First-principles data

Compound, Space group, Method, Result
trigonal CaAs2O6, "P-31m, No. 162", r²SCAN, D_calc 4.58 g/cm^3; energy above the convex hull of competing phases -79 meV/atom; E_coh per atom 4.67 eV per atom
orthorhombic ScAsTe, "Pnma, No. 62", r2SCAN+D4, D_calc 6.17 g/cm^3; energy above the convex hull of competing phases 30 meV/atom
orthorhombic Sc3Ga4, "Immm, No. 71", r2SCAN+rVV10, D_calc 5.32 g/cm^3; energy above the convex hull of competing phases 27 meV/atom; E_coh per atom 4.19 eV per atom; total density of states (TDOS) at EF 0.47 per eV per atom
trigonal TiTeS, "P3m1, No. 156", r2SCAN+rVV10, D_calc 4.90 g/cm^3; energy above the convex hull of competing phases 15 meV/atom; E_coh per atom 4.69 eV per atom; total density of states (TDOS) at EF 0.33 per eV per atom
monoclinic Ba2In2Sb3, "C2/m, No. 12", r²SCAN, D_calc 5.67 g/cm^3; energy above the convex hull of competing phases 43 meV/atom; E_coh per atom 3.17 eV per atom; total density of states (TDOS) at EF 0.18 per eV per atom
tetragonal HgBeSe2, "I-42d, No. 122", r²SCAN, D_calc 6.82 g/cm^3; energy above the convex hull of competing phases 30 meV/atom; E_coh per atom 2.90 eV per atom
rhombohedral In4SnS8, "R3m, No. 160", r2SCAN+rVV10, D_calc 4.55 g/cm^3; energy above the convex hull of competing phases 17 meV/atom; E_coh per atom 3.67 eV per atom
orthorhombic ZrRhCu, "Pnma, No. 62", r²SCAN, D_calc 8.87 g/cm^3; energy above the convex hull of competing phases 58 meV/atom; E_coh per atom 5.54 eV per atom; total density of states (TDOS) at EF 0.50 per eV per atom